DFT results

| crystal | space group | system | method | remark | result |
|---|---|---|---|---|---|
| HoFe6Ge6 | Cmcm | - | r2SCAN meta-GGA | - | ΔHf -0.22 eV atom⁻¹ |
| weberite-type Na2Te2O7 | - | (010) surface plane | r2SCAN+rVV10 | about 1.0 eV more on a face of like energy | depth of the conduction band minimum below the vacuum level in semilocal DFT 5.37 eV; depth of the valence band maximum below the vacuum level in semilocal DFT 7.01 eV |
| Cu2HgSiSe3S | Cm | - | r2SCAN+rVV10 | - | bulk modulus 73 GPa |
| Sc5Co2 | C2/c | (100) surface plane, non-spin-polarized | r2SCAN meta-GGA | - | γ_surf 1.40 J/m^2 |
| ZnGa4As4S | R3m | - | r2SCAN meta-GGA | - | calculated density 5.05 g/cm3; formation energy with respect to competing phases 23 meV per atom; cohesion energy 3.25 eV atom⁻¹ |
| Fe4Co | I4/mmm | - | r2SCAN meta-GGA | - | ΔHf -0.11 eV atom⁻¹ |
| Ag16Mg7HgGe8O32 | I-4 | (101) surface plane | r2SCAN meta-GGA | may be polar | γ_surf 0.84 J/m^2 |
| Pd8Au2Hg | C2/m | - | r2SCAN meta-GGA | - | calculated density 13.80 g/cm3; formation energy with respect to competing phases 3 meV per atom; cohesion energy 3.75 eV atom⁻¹; DOS at the Fermi level 1.11 per eV per atom |
| Ba3Y2O6 | I4/mmm | carriers: electrons | HSE06 with spin-orbit coupling where it matters, at 300 K | - | conduction-band DOS effective mass from HSE06 2.26 m_0 |
| Cu4Te3Se | Pmm2 | - | r2SCAN meta-GGA | - | bulk modulus 26 GPa |
| Bi16GeO19(SO3)7 | P1 | (-111) surface plane | r2SCAN meta-GGA | - | γ_surf 0.49 J/m^2 |
| MnPt15Se16 | Fmm2 | - | r2SCAN meta-GGA | with spin-orbit coupling | formation energy with respect to competing phases 52 meV per atom |
| CaPb3Te4 | Cmmm | neutral missing lead atom (v_Pb) | r2SCAN+rVV10 | - | vacancy-induced change in total magnetic moment 0.00 μB |
| MgNb2Ru3 | P-3m1 | - | r2SCAN meta-GGA | - | shear modulus μ 111 GPa; Young's modulus (Y) 286 GPa |
| Sn3Se3S | P21/m | (101) surface plane | r2SCAN meta-GGA | - | Ead (intact CO2, r2SCAN) -0.14 eV |
| Mn11Sn8 | Pnma | - | r2SCAN meta-GGA | - | volume per atom 18.9 Å³/atom |